We ran r²SCAN on VW2 (space group I4/mmm) and found that its density of states within about 0.2 eV of the Fermi level is 0.442 states/eV per atom and its mean Fermi velocity is 6.833 10⁵ m/s.
We ran TASK on GaAl3BSb5 (space group R3m, #160) and found that its density of states within about 0.2 eV of the Fermi level is 0.026 states/eV per atom.
We ran PBEsol on NbPt2 (space group Immm, #71) (ε_biax = -1.6% in the (001) plane) and found that its density of states within about 0.2 eV of the Fermi level is 0.493 states/eV per atom, its mean Fermi velocity is 6.598 10⁵ m/s, its energy relative to the unstrained cell is 13.30 meV/atom and its mean in-plane stress, positive in tension is -8.800 GPa.
We ran PBEsol on Rh2Ni3 (space group Immm, #71) (ε_biax = -0.5% in the (100) plane) and found that its density of states within about 0.2 eV of the Fermi level is 1.910 states/eV per atom, its spin polarisation near the Fermi level is -0.38 %, its largest spin moment on one atom is 0.238 μB, its energy relative to the unstrained cell is 0.415 meV/atom and its mean in-plane stress, positive in tension is -1.496 GPa.
When CaLaNi (space group I4mm) is calculated with rMS-RPBEl, the density of states within about 0.2 eV of the Fermi level is 1.089 states/eV per atom.
We ran vdW-DF-cx on Nb3Cu2Al (space group P4/mmm, #123) and found that its density of states within about 0.2 eV of the Fermi level is 0.658 states/eV per atom.
When LaHgS2 (space group Pmma, #51) (lattice parameters set to LaAuS2 values) is calculated with r²SCAN, the density of states within about 0.2 eV of the Fermi level is 0.617 states/eV per atom.
We ran HSE06 on La2Ag3Si (space group Pmm2, #25) (lattice parameters set to La2Pt3Si values) and found that its density of states within about 0.2 eV of the Fermi level is 0.488 states/eV per atom.
We ran PBEsol on Ag4Li2InGa (space group Cmmm) (on the lattice of Ag4Zn2InGa) and found that its density of states within about 0.2 eV of the Fermi level is 0.306 states/eV per atom.
When Mg4CuGa (space group I422) is calculated with AM05, the density of states within about 0.2 eV of the Fermi level is 0.383 states/eV per atom.
When Ga2BAlN3Sb (space group Pm) is calculated with PBEsol, the density of states within about 0.2 eV of the Fermi level is 0.102 states/eV per atom.
When SrMg5 (space group P6/mmm, #191) is calculated with HSE06, the density of states within about 0.2 eV of the Fermi level is 0.466 states/eV per atom.
When Zr2RuIn (space group P4/mmm, #123) (lattice parameters set to Zr2FeIn values) is calculated with PBEsol, the density of states within about 0.2 eV of the Fermi level is 0.795 states/eV per atom.
We ran r²SCAN on AuZn2Ga (space group R3m, #160) and found that its density of states within about 0.2 eV of the Fermi level is 0.281 states/eV per atom, its Drude plasma energy (mean over directions) is 8.335 eV, its Drude plasma energy (in the basal plane) is 8.662 eV, its Drude plasma energy (along c) is 7.639 eV, its resistivity times mean free path, ρλ (mean over directions) is 9.209 10⁻¹⁶ Ω m² and its resistivity times mean free path, ρλ (in the basal plane) is 8.592 10⁻¹⁶ Ω m².
When AuSi (space group Pnma, #62) is calculated with r²SCAN, the density of states within about 0.2 eV of the Fermi level is 0.419 states/eV per atom.
We ran r²SCAN+rVV10 on Ni2In3 (space group P-3m1, #164) (under uniaxial strain of +1.6% in the [11-20] direction, other dimensions fixed) and found that its density of states within about 0.2 eV of the Fermi level is 0.318 states/eV per atom, its energy relative to the unstrained cell is 2.435 meV/atom and its uniaxial stress, positive in tension is 2.704 GPa.
When WAl3 (space group P4/mmm, #123) is calculated with LDA (remark: doubtful), the density of states within about 0.2 eV of the Fermi level is 0.501 states/eV per atom and the mean Fermi velocity is 5.800 10⁵ m/s.
We ran rMS-RPBEl on Zr2Ir3Cd2 (space group R-3m) (+2.4% uniaxial strain along [1-100], other dimensions held) and found that its density of states within about 0.2 eV of the Fermi level is 0.512 states/eV per atom.
When ReB2-type ruthenium diboride (uniaxial strain ∥ [0001]: +2%) is calculated with PBEsol, the density of states within about 0.2 eV of the Fermi level is 0.354 states/eV per atom and the uniaxial stress, positive in tension is 14.74 GPa.
We ran LDA on Nb2Ni (space group I4/mcm, #140) and found that its density of states within about 0.2 eV of the Fermi level is 1.210 states/eV per atom.
When Co4GaAlSn2 (space group Pmmm, #47) is calculated with HSE12s, the density of states within about 0.2 eV of the Fermi level is 0.390 states/eV per atom, the spin polarisation near the Fermi level is -27.43 % and the largest spin moment on one atom is 2.034 μB.
We ran vdW-DF-cx on Hf3CO2 (space group Immm, #71) (ε_biax = -2% in the (001) plane) and found that its density of states within about 0.2 eV of the Fermi level is 0.274 states/eV per atom.
When τ-MnAl (space group P4/mmm) (+1% uniaxial strain along [100]) is calculated with PBEsol, the density of states within about 0.2 eV of the Fermi level is 0.545 states/eV per atom, the mean Fermi velocity is 4.553 10⁵ m/s, the spin polarisation near the Fermi level is -40.59 %, the largest spin moment on one atom is 2.304 μB, the energy relative to the unstrained cell is 0.869 meV/atom and the uniaxial stress, positive in tension is 2.049 GPa. Experimentally, unstrained MnAl (τ, P4/mmm) has an ordered moment of 1.94 μB (for Mn).
We ran r²SCAN on BaLaCuSe4 (space group I4mm, #107) and found that its density of states within about 0.2 eV of the Fermi level is 0.263 states/eV per atom.
When ScAgSi (space group P-6m2, #187) is calculated with r²SCAN, the density of states within about 0.2 eV of the Fermi level is 0.459 states/eV per atom, the mean Fermi velocity is 5.172 10⁵ m/s, the Drude plasma energy (mean over directions) is 4.589 eV, the Drude plasma energy (in the basal plane) is 3.982 eV, the Drude plasma energy (along c) is 5.609 eV and the resistivity times mean free path, ρλ (mean over directions) is 13.94 10⁻¹⁶ Ω m².
When L12 Ni3Sn is calculated with PBEsol, the density of states within about 0.2 eV of the Fermi level is 0.690 states/eV per atom and the mean Fermi velocity is 1.482 10⁵ m/s.
When HfZrNiSi3 (space group Amm2, #38) is calculated with SCAN, the density of states within about 0.2 eV of the Fermi level is 0.592 states/eV per atom.
When D022 TaAl3 (space group I4/mmm) is calculated with TM, the density of states within about 0.2 eV of the Fermi level is 0.168 states/eV per atom and the mean Fermi velocity is 3.365 10⁵ m/s.
We ran HSE12s on Sn3C (space group P-3m1) and found that its density of states within about 0.2 eV of the Fermi level is 0.319 states/eV per atom.
We ran r²SCAN on Sc2TiO (space group Cmmm) (on the lattice of Sc2ZrO) and found that its density of states within about 0.2 eV of the Fermi level is 0.848 states/eV per atom, its mean Fermi velocity is 2.785 10⁵ m/s, its Drude plasma energy (mean over directions) is 3.330 eV and its resistivity times mean free path, ρλ (mean over directions) is 14.01 10⁻¹⁶ Ω m².
When Hf2LiIn (space group P4/mmm, #123) is calculated with PBEsol, the density of states within about 0.2 eV of the Fermi level is 0.457 states/eV per atom, the mean Fermi velocity is 3.191 10⁵ m/s, the shear modulus (Hill average) is 38.32 GPa, the Young's modulus (Hill average) is 100.9 GPa, the elastic constant C11 is 116.4 GPa and the elastic constant C12 is 70.48 GPa.
We ran PBEsol on BaPtSi3 (space group I4mm, #107) and found that its density of states within about 0.2 eV of the Fermi level is 0.321 states/eV per atom.